Q: What does DFT-PBEsol give for Pb2Si2GeC3 [Amm2] (remark: doubtful: the cell and its end members may not have kept one structure)?
A: The mixing energy relative to PbSiGe2 and PbSiC2 in the Amm2 structure is 52.12 meV atom⁻¹.